C5Si2Ti2W (No. 160), N incorporated on the C sublattice (site 3 of 5), sublattice concentration 1/20 by HSE06 (remark: doubtful: the cells may differ in a second way, such as a distortion that only some of them made, so their differences needn't come from the stated change) => density of states within about 0.4 eV of the Fermi level 0.196 states/eV per atom